First-principles data

compound & system & method & shortest bond from adsorbate Ru to surface H [Å] & largest change in Ru-C bond length on adsorption [Å] \\
\hline
(2,4-dimethylpentadienyl)(ethylcyclopentadienyl)ruthenium adsorbed on Si(100)-(2×1), with one OH and one H on each dimer, and every OH on the same side of the row & coverage 0.85 per nm², intact & r²SCAN+rVV10 & 2.37 & 0.030 \\